Crystal	Symmetry	Method	Remark	Energy of mixing from MgCdS2 and MgZnS2 in the Cm structure [meV/atom]
Mg2ZnCdS4	Cm	HSEsol	doubtful: it includes the strain energy of another functional's geometry	2.100